First-principles data

r2SCAN+rVV10 predicts that the (111) surface plane of Ga₄ZnCo₂Ge [P2] (no spin) has a surface energy per unit area of 1.2 J/m2.